r²SCAN run on ThTe4 (P4/nmm, no. 129) finished: total solar absorptance of a smooth, flat surface = 42 %, plasmonic figure of merit −ε′/ε″ at 633 nm = 0.13, reflectance at 633 nm = 54 %, visible light transmittance of a film 10 nm thick = 47 %
r²SCAN+rVV10 run on Sr2Bi3Sb3 (P4mm, no. 99) finished: total solar absorptance of a smooth, flat surface = 21 %, plasmonic figure of merit −ε′/ε″ at 532 nm = 1.34, reflectance at 532 nm = 76 %, visible light transmittance of a film 10 nm thick = 24 %, reflectivity difference ΔR between polarisations at λ = 532 nm = 1 points
r²SCAN run on BaTl2Pb2 (I4/mmm) finished: total solar absorptance of a smooth, flat surface = 41 %, plasmonic figure of merit −ε′/ε″ at 532 nm = 0.08, reflectance at 532 nm = 54 %, visible light transmittance of a film 10 nm thick = 21 %, reflectivity difference ΔR between polarisations at λ = 532 nm = 19 points
r²SCAN+rVV10 run on Lu4NH4 (P-3m1, no. 164) finished: total solar absorptance of a smooth, flat surface = 54 %, plasmonic figure of merit −ε′/ε″ at 633 nm = 0.29, reflectance at 633 nm = 38 %, visible light transmittance of a film 10 nm thick = 64 %, reflectivity difference ΔR between polarisations at λ = 633 nm = 33 points
r²SCAN run on K3Au5Cd2 (Cmmm, no. 65) finished: total solar absorptance of a smooth, flat surface = 45 %, plasmonic figure of merit −ε′/ε″ at 555 nm = 0.04, reflectance at 555 nm = 41 %, visible light transmittance of a film 10 nm thick = 36 %, reflectivity difference ΔR between polarisations at λ = 555 nm = 19 points
r²SCAN run on Zr2Ag2Al (I4/mmm, no. 139) finished: total solar absorptance of a smooth, flat surface = 40 %, plasmonic figure of merit −ε′/ε″ at 300 nm = 0.20, reflectance at 300 nm = 43 %, visible light transmittance of a film 10 nm thick = 25 %, reflectivity difference ΔR between polarisations at λ = 300 nm = 8 points, intermediate-to-maximum principal plasma frequency ratio = 1
r²SCAN+rVV10 run on CaAu4Zn2 (I4/mmm) finished: total solar absorptance of a smooth, flat surface = 30 %, plasmonic figure of merit −ε′/ε″ at 633 nm = 0.73, reflectance at 633 nm = 72 %
r²SCAN run on AgSn6As2P (R-3m) finished: total solar absorptance of a smooth, flat surface = 20 %, plasmonic figure of merit −ε′/ε″ at 633 nm = 1.08, reflectance at 633 nm = 79 %, visible light transmittance of a film 10 nm thick = 14 %, reflectivity difference ΔR between polarisations at λ = 633 nm = 2 points, average interband ε2 from 800 to 2500 nm = 68.4
r²SCAN run on MgGa3 (I4/mmm, no. 139) finished: total solar absorptance of a smooth, flat surface = 12 %, plasmonic figure of merit −ε′/ε″ at 250 nm = 4.50, reflectance at 250 nm = 87 %, visible light transmittance of a film 10 nm thick = 10 %, reflectivity difference ΔR between polarisations at λ = 250 nm = 0 points
r²SCAN run on L12 TiPt3 (Pm-3m) finished: total solar absorptance of a smooth, flat surface = 40 %, plasmonic figure of merit −ε′/ε″ at 633 nm = 0.00, reflectance at 633 nm = 62 %, visible light transmittance of a film 10 nm thick = 9 %, reflectivity difference ΔR between polarisations at λ = 633 nm = 0 points, intermediate-to-maximum principal plasma frequency ratio = 1
r²SCAN run on CaPt (Pm-3m, no. 221) finished: total solar absorptance of a smooth, flat surface = 31 %, plasmonic figure of merit −ε′/ε″ at 633 nm = 1.27, reflectance at 633 nm = 76 %, visible light transmittance of a film 10 nm thick = 35 %
r²SCAN run on Mg2PdCd (Fm-3m, no. 225) finished: total solar absorptance of a smooth, flat surface = 23 %, plasmonic figure of merit −ε′/ε″ at 633 nm = 0.27, reflectance at 633 nm = 59 %, visible light transmittance of a film 10 nm thick = 20 %, reflectivity difference ΔR between polarisations at λ = 633 nm = 0 points, intermediate-to-maximum principal plasma frequency ratio = 1
r²SCAN run on Be2Al7C (P-3m1, no. 164) finished: total solar absorptance of a smooth, flat surface = 15 %, plasmonic figure of merit −ε′/ε″ at 633 nm = 0.69, reflectance at 633 nm = 74 %, visible light transmittance of a film 10 nm thick = 9 %, reflectivity difference ΔR between polarisations at λ = 633 nm = 2 points
r²SCAN run on Li2PbSn2 (Cmmm, no. 65) finished: total solar absorptance of a smooth, flat surface = 18 %, plasmonic figure of merit −ε′/ε″ at 300 nm = 0.70, reflectance at 300 nm = 51 %, visible light transmittance of a film 10 nm thick = 23 %
r²SCAN run on SrAlB4 (P6/mmm) finished: total solar absorptance of a smooth, flat surface = 51 %, plasmonic figure of merit −ε′/ε″ at 532 nm = 0.00, reflectance at 532 nm = 42 %, visible light transmittance of a film 10 nm thick = 40 %, reflectivity difference ΔR between polarisations at λ = 532 nm = 18 points
r²SCAN run on CaAu5 (F-43m, no. 216) finished: total solar absorptance of a smooth, flat surface = 38 %, plasmonic figure of merit −ε′/ε″ at 633 nm = 0.48, reflectance at 633 nm = 62 %, visible light transmittance of a film 10 nm thick = 28 %, reflectivity difference ΔR between polarisations at λ = 633 nm = 0 points, intermediate-to-maximum principal plasma frequency ratio = 1
r²SCAN run on Ti3Pd5 (P4/mmm, no. 123) finished: total solar absorptance of a smooth, flat surface = 48 %, plasmonic figure of merit −ε′/ε″ at 633 nm = 0.00, reflectance at 633 nm = 47 %, visible light transmittance of a film 10 nm thick = 20 %, reflectivity difference ΔR between polarisations at λ = 633 nm = 11 points, intermediate-to-maximum principal plasma frequency ratio = 1
r²SCAN+rVV10 run on HfBF (P-3m1) finished: total solar absorptance of a smooth, flat surface = 49 %, plasmonic figure of merit −ε′/ε″ at 633 nm = 0.00, reflectance at 633 nm = 53 %, reflectivity difference ΔR between polarisations at λ = 633 nm = 31 points
r²SCAN run on YPtIn2 (Cmcm, no. 63) finished: total solar absorptance of a smooth, flat surface = 44 %, plasmonic figure of merit −ε′/ε″ at 633 nm = 0.08, reflectance at 633 nm = 57 %, visible light transmittance of a film 10 nm thick = 24 %, reflectivity difference ΔR between polarisations at λ = 633 nm = 4 points, average interband ε2 from 800 to 2500 nm = 26.8
r²SCAN run on HfSiS (P4/nmm, no. 129) finished: total solar absorptance of a smooth, flat surface = 54 %, plasmonic figure of merit −ε′/ε″ at 633 nm = 0.00, reflectance at 633 nm = 43 %, visible light transmittance of a film 10 nm thick = 34 %, reflectivity difference ΔR between polarisations at λ = 633 nm = 5 points, average interband ε2 from 800 to 2500 nm = 11.7
r²SCAN run on half-Heusler TiNiSb finished: total solar absorptance of a smooth, flat surface = 57 %, visible light transmittance of a film 10 nm thick = 23 %
r²SCAN run on Ba2CaGa6 (P6/mmm, no. 191) finished: total solar absorptance of a smooth, flat surface = 52 %, plasmonic figure of merit −ε′/ε″ at 555 nm = 0.00, reflectance at 555 nm = 30 %, visible light transmittance of a film 10 nm thick = 46 %, reflectivity difference ΔR between polarisations at λ = 555 nm = 6 points, intermediate-to-maximum principal plasma frequency ratio = 1
r²SCAN+rVV10 run on ScNiGa5 (P4/mmm, no. 123) finished: total solar absorptance of a smooth, flat surface = 37 %, plasmonic figure of merit −ε′/ε″ at 1064 nm = 0.10, reflectance at 1064 nm = 66 %, visible light transmittance of a film 10 nm thick = 14 %, reflectivity difference ΔR between polarisations at λ = 1064 nm = 9 points, intermediate-to-maximum principal plasma frequency ratio = 1
r²SCAN run on LiPtBi (F-43m) finished: total solar absorptance of a smooth, flat surface = 32 %, plasmonic figure of merit −ε′/ε″ at 633 nm = 1.84, reflectance at 633 nm = 77 %, visible light transmittance of a film 10 nm thick = 56 %